HSE12s gives TaNi5(100) (C2/m, #12) (7.6 Å thick) a vacuum work function of 4.55 eV. r²SCAN+D3(BJ) gives a neutral W vacancy (site 3 of 3) in W3VS7Se (P3m1, #156) (36-site supercell, all Δμ = 0 relative to the elemental phases) a defect formation enthalpy ΔHf of 5.67 eV. PBEsol predicts that Pb substituting for Ge (site 2 of 3) in SnGe6Si (I-4) (1 in 24) has a substitution energy E_sub of 0.91 eV. r2SCAN predicts that CdZn4S3Se2(100) (I-4m2, #119) (7.8 Å thick) has an E_vac − E_CBM of 3.68 eV. PBEsol gives Ta4Ir(101) (I4/m, #87) (9.0 Å thick) a specific surface energy of 3.18 J/m2. SG4 predicts that LaHfAu2Ga2(11-20) (P-6m2, #187) (4.4 Å thick) (remark: doubtful: it includes the strain energy of another functional's geometry) has a specific surface energy of 1.49 J/m2. PBEsol gives Ti8V4PdAu3 (Cm, #8) a DOS within ~0.4 eV of EF of 0.969 states/eV per atom and an alloy formation enthalpy from the Ama2 parent compounds Ti2VAu and Ti2VPd of -1.442 meV atom⁻¹. PBEsol gives KScRu2O6(100) (Imm2, #44) (5.6 Å thick) a total magnetic moment per atom of 0.00 Bohr magnetons per atom. r2SCAN gives a neutral W antisite on the Ti site in Ti2WAl (P4/mmm, #123) (32 atoms per supercell) a DOS within ~0.4 eV of EF of 0.589 states/eV per atom. PBEsol predicts that the (100) surface of Mg3ZnO4 (Imm2) (5.2 Å film) has a specific surface energy of 1.22 J/m2. r2SCAN predicts that Fe2Pt2PdMn3 (C2/m, #12) (remark: doubtful: it relaxed to a cell whose proportions differ from the given one's by over 8%) has a DOS within ~0.4 eV of EF of 0.528 states/eV per atom, a spin polarization P close to the Fermi level of -51.94 % and a largest atomic spin magnetic moment of 4.050 μB. r2SCAN gives Ni3Cu4 (C2/m, #12) a total magnetic moment per atom of 0.18 Bohr magnetons per atom.